formula, case, theory, shortest Br-Cu bond length between adsorbate and surface [Å]
adsorbed Br2 on bare Cu(111), "coverage 1.14 per nm², reacted: split into 2 × Br (on Cu), 1 Br-Br bond opened", rev-vdW-DF2, 2.51